compound; space group; system; functional; remark; result
HfZr3Cr2Mn6; R3m; -; PBEsol; -; "density 8.749 g/cm³; mean distance to the nearest neighbour 2.548 Å; lattice constant a 5.000 Å; lattice constant c 23.29 Å; mean distance from Zr to its 16 nearest neighbours 2.917 Å; mean distance from Hf to its 16 nearest neighbours 2.913 Å"
B1 MgSe; -; Ir_Mg, 1 in 16; WC; -; "net spin moment of the cell 0.926 μB; largest spin moment on one atom 0.453 μB"
Ta4Co5; I4/mmm; -; SevenNet-0 (machine-learned potential); without LO-TO splitting; highest zone-center phonon 225 cm-1
YHf5N6; C2/m; neutral Hf vacancy (site 2 of 3), 36-atom cell; PBEsol; -; density of states within about 0.4 eV of the Fermi level 0.224 states/eV per atom
V2MoAl; P42/mmc; W_Mo, 12.5% W; r2SCAN+SOC; -; density of states within about 0.4 eV of the Fermi level 1.115 states/eV per atom
Pb4SnSe2Te3; Imm2; (010) surface, 12.6 Å film; r2SCAN+rVV10; doubtful: it includes the strain energy of another functional's geometry; surface energy 0.3 J/m2
CaGaAsO; P63mc; -; PBEsol; -; volume 19 Å³/atom
Y4GaTeSe2; P2/m; Al_Ga, 1 in 4; r2SCAN; -; substitution energy 1.0 eV
NbV2Mo; P4/mmm; (110) surface, 8.7 Å film; r2SCAN+SOC; -; surface energy 2.5 J/m2
MgMoFe4; F-43m; W_Mo, 1 in 4; PBEsol; doubtful; "density of states within about 0.4 eV of the Fermi level 0.981 states/eV per atom; spin polarisation near the Fermi level -6.88 %; net spin moment of the cell 22.89 μB; largest spin moment on one atom 1.634 μB"
MgHfAs2; R3m; -; PET-OMAD-S (machine-learned potential); -; volume 21 Å³/atom
VW2GeSi5; Fmm2; (010) slab, 6.8 Å film; r2SCAN+rVV10; -; density of states within about 0.2 eV of the Fermi level 0.611 states/eV per atom
YSc3In2N6; P-3m1; -; LDA; -; "computed widest gap near the Fermi level 0.799 eV; computed gap between filled and empty levels 0.799 eV"
chalcopyrite AgAlTe2; -; Ga_Al, 1 in 8; PET-OMat-S (machine-learned potential); -; substitution energy 0.3 eV
Sc3Mn2PdGe3; Amm2; -; MACE-MPA-0 (machine-learned potential); "not the ground state; without LO-TO splitting"; highest zone-center phonon 246 cm-1
YSc4GaN6; P2/m; C_N (site 4 of 4), 1 in 12; AM05; doubtful: it includes the strain energy of another functional's geometry; substitution energy 4.3 eV